First-principles data

Formula; Space group; Functional; Atomic volume [A^3/atom]
Sc6Ni5; Immm; r2SCAN; 16.7